DFT results

MACE-MPA-0 (machine-learned potential) predicts that Y2AgAuTi4O12 (space group Pm) has a S-wave velocity of the polycrystalline material of 2.291 km s⁻¹ and a ΘD (elastic) of 334.8 K.

SevenNet-0 (machine-learned potential) predicts that LiAlSiGeO6 (space group C2) has a S-wave velocity of the polycrystalline material of 4.050 km s⁻¹ and a ΘD (elastic) of 613.0 K.

PBEsol gives Sc4Au4Sn3Ge (space group P-43m) a S-wave velocity of the polycrystalline material of 2.328 km s⁻¹ and a ΘD (elastic) of 278.3 K.

PBE gives AlAg3 (space group Pm-3m) a S-wave velocity of the polycrystalline material of 1.782 km s⁻¹ and a ΘD (elastic) of 232.1 K.

PET-OMat-S (machine-learned potential) predicts that ordered Fe2Al0.5Ga0.5O4 (space group F-43m) has a S-wave velocity of the polycrystalline material of 3.720 km s⁻¹ and a ΘD (elastic) of 563.1 K.

PBEsol predicts that Fe3Co2Al (space group P4/mmm) has a S-wave velocity of the polycrystalline material of 3.123 km s⁻¹ and a ΘD (elastic) of 466.2 K.

PBEsol predicts that ordered LiGaTe0.5Se1.5 (space group Fmm2) has a S-wave velocity of the polycrystalline material of 1.859 km s⁻¹ and a ΘD (elastic) of 213.9 K.

PBE gives ordered Cs0.25K0.5Rb0.25I0.5Br0.5 (space group I-4m2) a S-wave velocity of the polycrystalline material of 1.304 km s⁻¹ and a ΘD (elastic) of 119.2 K.